Computed values

At the DFT-r2SCAN level, monoclinic Be2Si2AsP3 in C2, #5 (at 300 K) shows a Λ_median of heat-carrying phonons of 560 nm, a median speed of heat-carrying phonons of 4.2 km/s and a median τph (heat carriers) of 130 ps.

At the DFT-r2SCAN level, triclinic Ba2CrN3 in P-1, #2 shows a specific heat at constant volume at 298 K of 0.322 J/(g K).

According to r²SCAN+rVV10, rhombohedral PtSe2 in R-3m, #166 (at 300 K) has a Λ_median of heat-carrying phonons of 110 nm, a median speed of heat-carrying phonons of 2.4 km/s and a median τph (heat carriers) of 33 ps.

According to DFT-r2SCAN, trigonal Ba3MgTa2O9 in P-3m1, #164 (at 300 K) has a phonon thermal conductivity in the a direction inside one 100 nm grain of 4.6 W/(m·K), a grain-interior phonon thermal conductivity parallel to b at 100 nm grain size of 4.6 W/(m·K) and a lattice contribution to the thermal conductivity along c within one grain of size 100 nm of 3.8 W/(m·K).

According to r²SCAN+U, monoclinic CrWO3 in P21/c, #14 (at 600 K) has a lattice thermal conductivity (kL) of 4.7 W/(m·K), an isotope-pure lattice thermal conductivity (LTC) of 4.8 W/(m·K), a lattice thermal conductivity at a crystallite size of 100 nm of 3.5 W/(m·K), a thermal diffusivity due to phonons of 1.4 mm²/s, an isochoric heat capacity per unit volume of 3.43 MJ/(m³ K) and a heat-capacity-weighted anharmonic phonon linewidth as a percentage of frequency of 3.4.

At the HSE06+SOC level, valence-band holes in hexagonal LaMg3As3 in P63/mmc, #194 shows a 900 K Seebeck coefficient when doped to 1e+18 carriers per cubic centimeter of 625 μV/K, a 900 K Seebeck coefficient when doped to 1e+19 carriers per cubic centimeter of 475 μV/K, a 900 K Seebeck coefficient when doped to 1e+20 carriers per cubic centimeter of 282 μV/K and a 900 K Seebeck coefficient when doped to 1e+21 carriers per cubic centimeter of 132 μV/K.

According to HSE06+SOC, electron transport in trigonal K2PdF6 in P-3m1, #164 has a 600 K Seebeck coefficient when doped to 1e+18 carriers per cubic centimeter of -828 μV/K, a 600 K Seebeck coefficient when doped to 1e+19 carriers per cubic centimeter of -630 μV/K, a 600 K Seebeck coefficient when doped to 1e+20 carriers per cubic centimeter of -431 μV/K and a 600 K Seebeck coefficient when doped to 1e+21 carriers per cubic centimeter of -231 μV/K.

According to r²SCAN+U and HSE06, orthorhombic LaMnGaO5 in Pbam, #55 has a frequency of the highest polar LO mode of 722 cm^-1.

According to DFT-r2SCAN, orthorhombic Cu2NiSiS4 in Fmm2, #42 (at 300 K) has a 50% thermal conductivity accumulation frequency at 100 nm grain size of 58 cm^-1 and a 90% thermal conductivity accumulation frequency at 100 nm grain size of 119 cm^-1.

At the r²SCAN+SOC level, monoclinic Bi4GeS7 in Cm, #8 (remark: The undoped crystal's own electrons and holes change the coefficient by 10 μV/K or more up to 10¹⁹ per cm³ at 600 K and up to 10²⁰ at 900 K, and the second set's often at heavier doping and lower temperature too. Those values, of which some even have their sign reversed, hang on the gap, and on giving electrons and holes the same relaxation time. r2SCAN usually makes a gap too narrow. HSE06 gives these bands a gap of 0.56 eV) shows an undoped electrical conductivity over relaxation time along the best-conducting direction at 300 K of 0.0063 ×10¹⁸ per Ω m s, an undoped electrical conductivity over relaxation time along the best-conducting direction at 600 K of 0.44 ×10¹⁸ per Ω m s, an undoped electrical conductivity over relaxation time along the best-conducting direction at 900 K of 2.1 ×10¹⁸ per Ω m s, an intrinsic conductivity per relaxation time σ/τ at 300 K along the second most conductive axis of 0.0044 ×10¹⁸ per Ω m s, an intrinsic conductivity per relaxation time σ/τ at 600 K along the second most conductive axis of 0.29 ×10¹⁸ per Ω m s and an intrinsic conductivity per relaxation time σ/τ at 900 K along the second most conductive axis of 1.3 ×10¹⁸ per Ω m s.

According to r²SCAN+rVV10, rhombohedral ordered CdTe0.75Se0.25 in R3m, #160 has a percent expansion of the a axis for 1% volume expansion of 0.34 and a percentage change in lattice constant c for a volume change of 1% of 0.32.

At the r²SCAN+SOC level, valence-band holes in monoclinic ordered Bi2Se2.5S0.5 in C2/m, #12 (remark: The undoped crystal's own electrons and holes change the coefficient by 10 μV/K or more up to 10²⁰ per cm³ at 300 K, up to 10²¹ at 600 K and up to 10²¹ at 900 K, and the second set's often at heavier doping and lower temperature too. Those values, of which some even have their sign reversed, hang on the overlap, and on giving electrons and holes the same relaxation time. r2SCAN can close a real gap. HSE06 gives these bands a gap of 0.07 eV) shows a (S²σ/τ)_max at T = 300 K of 10 ×10¹⁰ W/(m K² s), a (S²σ/τ)_max at T = 600 K of 22 ×10¹⁰ W/(m K² s) and a (S²σ/τ)_max at T = 900 K of 18 ×10¹⁰ W/(m K² s).

At the DFT-r2SCAN level, Ca5P3H in P63/mcm shows a centre of the most intense infrared absorption band of 701 cm^-1, an absolute infrared intensity of the most intense band of 2707 km/mol, a total infrared absorption intensity of 9176 km/mol and a frequency of the highest polar LO mode of 738 cm^-1.

According to DFT-r2SCAN, orthorhombic MgGaO(BO3) in Pnma, #62 (at 600 K) has a lattice thermal conductivity along the a axis of 3.4 W/(m·K), a lattice contribution to the b-axis thermal conductivity of 5.3 W/(m·K) and a lattice thermal conductivity κl in the c direction of 3.9 W/(m·K).

According to r²SCAN+rVV10 and r²SCAN, tetragonal MgGaAlSe4 in I-4, #82 has an electron–LO-phonon coupling constant αe of 0.582, an electron-polaron binding energy Eb of 21 meV, an e⁻ polaron eff. mass of 0.27 m0 and a mean LO phonon frequency ωLO of 36 meV.

According to DFT-HSE06, electron transport in A-type Pr2O3 in P-3m1, #164 has a 600 K Seebeck coefficient when doped to 1e+18 carriers per cubic centimeter of -621 μV/K, a 600 K Seebeck coefficient when doped to 1e+19 carriers per cubic centimeter of -424 μV/K, a 600 K Seebeck coefficient when doped to 1e+20 carriers per cubic centimeter of -236 μV/K and a 600 K Seebeck coefficient when doped to 1e+21 carriers per cubic centimeter of -112 μV/K.